Calculations on Sc11ZrCo7B16 in P6/mmm with r2SCAN meta-GGA yield a mass per unit volume of 4.78 g/cm^3, a formation energy ΔEcp relative to the most competing phases of 80 meV per atom, a cohesive energy of 5.85 eV/atom and an electronic density of states at the Fermi level N(EF) of 0.35 per eV per atom.
Calculations on Re2CN3 in P21 with r2SCAN meta-GGA yield a volume of 9 Å³/atom.
Calculations on BiAsS3 in P212121 with r²SCAN+rVV10 yield a formation energy of -0.3 eV/atom.
Calculations on orthorhombic GaN in Pbam, #55 with r2SCAN meta-GGA yield a net magnetic moment μ of 0.0 μB/atom.
Calculations on monoclinic LiSm2Te5Y in C2/m, #12 with r2SCAN meta-GGA yield a volume of 34 Å³/atom.
With DFT (PBEsol), we obtain for orthorhombic Co5Mg6Zn in Imma, #74 a volume of 15 Å³/atom.
Calculations on monoclinic Ba2KNb2O9Ru in P2/m, #10 with r2SCAN meta-GGA yield a volume of 13 Å³/atom.
With r2SCAN meta-GGA, we obtain for trigonal CdMgSi in P3, #143 a net magnetic moment μ of 0.0 μB/atom.
With r²SCAN+rVV10, we obtain for triclinic Bi2O7Ru in P1, #1 a mass per unit volume of 7.77 g/cm^3, a formation energy ΔEcp relative to the most competing phases of 34 meV per atom, a cohesive energy of 4.25 eV/atom and an electronic density of states at the Fermi level N(EF) of 0.03 per eV per atom.
Calculations on rhombohedral LuMgO6SnY in R3, #146 with r2SCAN meta-GGA yield a mass per unit volume of 6.72 g/cm^3, a formation energy ΔEcp relative to the most competing phases of 72 meV per atom and a cohesive energy of 6.10 eV/atom.
Calculations on olivine FeLiO4P with HSE06 hybrid DFT yield a Li-induced volumetric strain with respect to the empty framework of 4.2 %, an average voltage for full Li extraction of 3.19 V, an avg. E_bind per Li atom of 3.19 eV, a calculated bandgap after full lithium extraction of 3.90 eV, an energy above competing phases after complete Li removal of 30 meV per atom and a cathode specific energy vs. Li metal of 542 Wh/kg.
Calculations on MgTi2CN2 in P-3m1 with r2SCAN meta-GGA yield a mass per unit volume of 4.47 g/cm^3, a formation energy ΔEcp relative to the most competing phases of 26 meV per atom, a cohesive energy of 6.07 eV/atom and an electronic density of states at the Fermi level N(EF) of 0.10 per eV per atom.